aluminium nitride, v_{N}-Y_{Al} pair, charge -1, spin 1, about Cs symmetry, nucleus: Al with 3 N at 1.90 to 1.95 Å, 2.85 Å from the atom with the most spin by HSE06 hybrid DFT (remark: the ground state is unsure; the isotropic part lacks core polarization) -> a_iso(²⁷Al) 138 MHz, ²⁷Al anisotropic hyperfine constant b (A∥ = a + 2b) 9.51 MHz
θ-aluminium oxide in C2/m, H_{i}-v_{Al} pair, charge -1, spin 1/2, on the Al site with 4 O at a mean 1.77 Å, about Cs symmetry, nucleus: Al with 4 O at 1.75 to 1.80 Å, 4.32 Å from the atom with the most spin, mean of 2 alike by r2SCAN on HSE06 geometries (remark: the isotropic part lacks core polarization) -> a_iso(²⁷Al) 0.66 MHz, ²⁷Al anisotropic hyperfine constant b (A∥ = a + 2b) 0.34 MHz
monoclinic gallia, Fe_{Ga}-Al_{Ga} pair, charge +1, spin 2, on the Ga site with 6 O at a mean 2.00 Å and the Ga site with 6 O at a mean 2.00 Å, about C1 symmetry, nucleus: Al with 6 O at 1.87 to 1.99 Å, part of the defect, 3.07 Å from the atom with the most spin by r2SCAN on HSE06 geometries (remark: the ground state is unsure; the isotropic part lacks core polarization) -> a_iso(²⁷Al) 1.54 MHz, ²⁷Al anisotropic hyperfine constant b (A∥ = a + 2b) 0.77 MHz